According to N12, the point defect Ba(Ca) (4-fold site) in Ca₅Ga₃ (space group Fmmm, no. 69) (1 in 20) has a density of states within about 0.4 eV of the Fermi level of 0.820 states/eV per atom.

At the GGA-PBEsol level, a neutral Ag-on-In antisite (4-fold site) in Sr2Ag4In3Al (space group P-4m2) (30-atom cell, from the pure elements) shows a formation energy of 0.5 eV.

At the DFT-LDA level, the point defect V(Mg)⁰ (site 2 of 4) in Mg₉In₂Sn (space group P4/mmm, no. 123) (24-atom cell) shows a density of states within about 0.4 eV of the Fermi level of 0.393 states/eV per atom.

According to HSE06 hybrid DFT, the point defect v(V)⁰ (5-fold site) in VNbO₄ (space group Cm, no. 8) (36-atom cell) has a density of states within about 0.4 eV of the Fermi level of 0.002 states/eV per atom, a net spin moment of the cell of 7 μB and a largest spin moment on one atom of 1.446 μB.

At the r2SCAN meta-GGA level, a (100)-oriented surface of MoPt₂ (space group Immm, no. 71) (9.6 Å film) shows a theoretical band gap of 0.0 eV.

At the r2SCAN+rVV10 level, a (11-20)-oriented surface of ZrNi₂Sn (space group P6₃/mmc, no. 194) (10.6 Å film) shows a surface energy of 2.1 J/m².

At the HSE06 hybrid DFT level, the (001) surface of FeCo4Ni7 (space group P-1) (12.0 Å film) shows a theoretical band gap of 0.0 eV.

At the PBE0 level, the point defect Mn(Se)⁰ in CuMn₂InSe₄ (space group I-42m, no. 121) (32-atom cell) shows a theoretical widest gap near the Fermi level of 0.905 eV, a theoretical gap between filled and empty levels of 0.905 eV, a net spin moment of the cell of 5 μB and a largest spin moment on one atom of 4.455 μB.